First-principles data

According to transition-state theory on rev-vdW-DF2//r2SCAN+rVV10, trimethoxy(propyl)silane adsorbed on amorphous Ta2O5 with 4.7 OH per nm² (1.27 nm² cell) (remark: not checked against measurements; one patch of a glass that a learned potential made; the slab has a lower form) has a kB T² d ln k_des/dT for molecular desorption at 250 °C of 1.22 eV, a base-10 logarithm of the rate constant for desorption of the intact molecule in s⁻¹ at 150 °C of 7.1, a base-10 logarithm of the rate constant for desorption of the intact molecule in s⁻¹ at 250 °C of 9.9, a base-10 logarithm of the rate constant for desorption of the intact molecule in s⁻¹ at 350 °C of 11.7 and a base-10 logarithm of the rate constant for desorption of the intact molecule in s⁻¹ at 450 °C of 13.1.
At the transition-state theory on HSE06-D3(BJ)//r2SCAN+rVV10 level, RuO4 adsorbed on a full inhibitor layer of methanesulfonic acid (bound by MeSO3H + OH* → CH3SO3* + H2O; 3.4 per nm²), less one molecule per cell, on non-crystalline SiO₂ with 4.1 surface OH groups per square nanometer (cell footprint 1.45 nm²) (remark: not checked against measurements; one patch of a glass that a learned potential made; the slab has a lower form; with estimated vibrations) shows a kB T² d ln k_des/dT for molecular desorption at 250 °C of 0.52 eV, a base-10 logarithm of the rate constant for desorption of the intact molecule in s⁻¹ at 150 °C of 9.2, a base-10 logarithm of the rate constant for desorption of the intact molecule in s⁻¹ at 250 °C of 10.4 and a base-10 logarithm of the rate constant for desorption of the intact molecule in s⁻¹ at 350 °C of 11.2.
According to transition-state theory on optB88-vdW//r2SCAN+rVV10, bis(ethylbenzene)molybdenum adsorbed on a full inhibitor layer of butanethiol (bound by BuSH → C4H9* + S* + ½ H2; 2.7 per nm²) on clean W(110) (cell footprint 1.48 nm²) (remark: not checked against measurements; a structure isn't fully relaxed; with estimated vibrations) has a kB T² d ln k_des/dT for molecular desorption at 250 °C of 1.04 eV, a base-10 logarithm of the rate constant for desorption of the intact molecule in s⁻¹ at 150 °C of 6.0, a base-10 logarithm of the rate constant for desorption of the intact molecule in s⁻¹ at 250 °C of 8.4 and a base-10 logarithm of the rate constant for desorption of the intact molecule in s⁻¹ at 350 °C of 10.0.
According to transition-state theory on ωB97M-V//r2SCAN+rVV10, Mo(C6H6)2 adsorbed on a-Si₃N₄ surface bearing 4.3 NH₂ groups and 4.3 NH groups per nm² (cell footprint 1.16 nm²) (remark: not checked against measurements; a structure isn't fully relaxed; one patch of a glass that a learned potential made; the slab has a lower form) has a kB T² d ln k_des/dT for molecular desorption at 250 °C of 0.82 eV, a base-10 logarithm of the rate constant for desorption of the intact molecule in s⁻¹ at 150 °C of 6.9, a base-10 logarithm of the rate constant for desorption of the intact molecule in s⁻¹ at 250 °C of 8.8, a base-10 logarithm of the rate constant for desorption of the intact molecule in s⁻¹ at 350 °C of 10.1 and a base-10 logarithm of the rate constant for desorption of the intact molecule in s⁻¹ at 450 °C of 10.9.
According to transition-state theory on r2SCAN+rVV10, bis(ethylbenzene)molybdenum adsorbed on a full inhibitor layer of acetylacetone (enol) (bound by Hacac → C5H7O2* + ½ H2; 3.3 per nm²) on clean Mo(110) (cell footprint 1.54 nm²) (remark: not checked against measurements; with estimated vibrations) has a kB T² d ln k_des/dT for molecular desorption at 250 °C of 0.63 eV, a log10 of the prefactor of molecular desorption in s⁻¹ at 250 °C of 18.4, a base-10 logarithm of the rate constant for desorption of the intact molecule in s⁻¹ at 150 °C of 10.9 and a base-10 logarithm of the rate constant for desorption of the intact molecule in s⁻¹ at 250 °C of 12.4.
According to transition-state theory on optB88-vdW//r2SCAN+rVV10, tetrakis(dimethylamido)hafnium adsorbed on a full inhibitor layer of trimethoxy(propyl)silane (bound by Si(nPr)(OMe)3 → SiC5H13O2* + CH3O*; 1.7 per nm²), less one molecule per cell, on bare TiN(100) (1.78 nm² cell) (remark: not checked against measurements; its electronic state is in doubt; with estimated vibrations) has a kB T² d ln k_des/dT for molecular desorption at 250 °C of 1.17 eV, a base-10 logarithm of the rate constant for desorption of the intact molecule in s⁻¹ at 150 °C of 5.2, a base-10 logarithm of the rate constant for desorption of the intact molecule in s⁻¹ at 250 °C of 7.9 and a base-10 logarithm of the rate constant for desorption of the intact molecule in s⁻¹ at 350 °C of 9.7.
According to transition-state theory on optB88-vdW//r2SCAN+rVV10, (cyclopentadienyl)trimethoxohafnium adsorbed on a full inhibitor layer of bis(dimethylamino)dimethylsilane (bound by SiMe2(NMe2)2 → SiC6H17N2* + ½ H2; 1.9 per nm²), less one molecule per cell, on clean Ru(0001) (cell footprint 1.57 nm²) (remark: not checked against measurements; with estimated vibrations) has a kB T² d ln k_des/dT for molecular desorption at 250 °C of 1.42 eV, a base-10 logarithm of the rate constant for desorption of the intact molecule in s⁻¹ at 150 °C of 6.1, a base-10 logarithm of the rate constant for desorption of the intact molecule in s⁻¹ at 250 °C of 9.4 and a base-10 logarithm of the rate constant for desorption of the intact molecule in s⁻¹ at 350 °C of 11.6.
At the transition-state theory on HSE06-D3(BJ)//r2SCAN+rVV10 level, bis(ethylcyclopentadienyl)ruthenium adsorbed on a full inhibitor layer of acetic acid (bound by AcOH + OH* → C2H3O2* + H2O; 6.7 per nm²), less one molecule per cell, on amorphous HfO2 with 6.7 OH per nm² (1.19 nm² cell) (remark: not checked against measurements; one patch of a glass that a learned potential made; with estimated vibrations) shows a kB T² d ln k_des/dT for molecular desorption at 250 °C of 0.59 eV, a base-10 logarithm of the rate constant for desorption of the intact molecule in s⁻¹ at 150 °C of 11.2 and a base-10 logarithm of the rate constant for desorption of the intact molecule in s⁻¹ at 250 °C of 12.5.